Computed values

crystal  space group  system  functional  remark  result
triclinic Mg$_{5}$PtV$_{12}$O$_{36}$  P$\bar{1}$  -  r2SCAN  -  electronic permittivity 5.46; lowest optical vibration at Γ 68 cm⁻¹; highest vibration at Γ, with the longitudinal shift 992 cm⁻¹
Ca4MgTe3Se2  C2/m  -  G0W0 with spin-orbit coupling  -  theoretical band gap 3.35 eV
rhombohedral Li$_{2}$PbGeS$_{3}$  R3m  -  DD-RSH-CAM with spin-orbit coupling  -  theoretical excess of the least direct gap over the band gap by DD-RSH-CAM 0.00 eV
tetragonal Pr$_{2}$TeSe$_{2}$  I$\bar{4}$2d  -  r²SCAN+rVV10  -  formation energy -2.04 eV/atom
Na4Lu3In(P2S6)4  R3  -  r²SCAN+rVV10  -  volume 22.6 Å³/atom
rhombohedral Hf$_{3}$NbCo$_{8}$  R3m  -  r2SCAN  -  formation energy -0.20 eV/atom
monoclinic Li$_{4}$Ba$_{3}$Cu$_{2}$Ge$_{2}$SiS$_{12}$  C2  -  r2SCAN  -  shear modulus 28 GPa; Young's modulus 69 GPa
Ge3Te2O12  P-6  (11-20) surface  r2SCAN  may be polar  surface energy 0.84 J/m2
triclinic Ca$_{3}$As$_{2}$S$_{6}$  P$\bar{1}$  -  r²SCAN, without spin-orbit coupling, averaged at 300 K, over all directions  -  mean hole mass 0.85 mₑ
monoclinic Cs$_{2}$Hf$_{12}$N$_{15}$  C2/m  -  r2SCAN  -  shear modulus 71 GPa; Young's modulus 183 GPa
monoclinic AgMg$_{2}$InS$_{4}$  Cm  -  r2SCAN  -  bulk modulus 56 GPa
orthorhombic LiMg$_{2}$AlO$_{4}$  Pmc2$_{1}$  (104) surface  r2SCAN  -  surface energy 1.58 J/m2
orthorhombic ordered Mg$_{0.75}$Zn$_{1.25}$PtO$_{4}$  Cmm2  (110) surface  r2SCAN  may be polar  surface energy 1.65 J/m2
monoclinic AgHg$_{2}$InS$_{4}$  Cm  (11$\bar{1}$) surface  r²SCAN+rVV10  -  surface energy 0.39 J/m2
tetragonal SrTh$_{13}$RuS$_{13}$  P4/mmm  -  r²SCAN+rVV10  -  bulk modulus 117 GPa
monoclinic B$_{15}$PN$_{16}$  C2/m  -  HSE06+D3  -  net magnetic moment 0.00 μB/atom